β-Si3N4 (P63/m), vacancy on N's site, 6h N site, charge +1 by HSE06 (remark: its small supercell probably lowers the symmetry; a lower structure may have been missed; this charge state may not be the stable one) → distance of the 2 nearest-neighbour Si atoms from the vacant lattice site 1.72 Å, 3rd shortest vacancy–Si distance 1.86 Å